DFT results

At the GGA-PBE level, Ni3Pd2PtSi3 in Amm2 shows a mean density of states in a window of roughly ±0.2 eV centred on EF of 0.253 states/eV per atom. At the GGA-PBE level, a (100)-oriented surface of WGeSi in I4mm (6.5 Å thick layer) shows a mean density of states in a window of roughly ±0.2 eV centred on EF of 0.722 states/eV per atom.